First-principles data

With r2SCAN, we obtain for Th3P4-type La3Te4 a Drude plasma frequency of 2.0 eV, a r.m.s. band velocity at the Fermi level of 0.22 ×10⁶ m/s, an electron–phonon coupling-weighted log-average phonon energy ħω_log of 8.4 meV, a ħω̄_2 of 9.5 meV, a product λ⟨ω²⟩ of electron-phonon coupling strength and mean-square phonon energy of 80 meV² and a λ-weighted median phonon energy of 7.9 meV.

Calculations on InCa (I4/mmm) with r2SCAN yield a Drude plasma frequency of 4.1 eV, a r.m.s. band velocity at the Fermi level of 0.67 ×10⁶ m/s, an electron–phonon coupling-weighted log-average phonon energy ħω_log of 10 meV, a ħω̄_2 of 13 meV, a product λ⟨ω²⟩ of electron-phonon coupling strength and mean-square phonon energy of 56 meV² and a λ-weighted median phonon energy of 9.6 meV.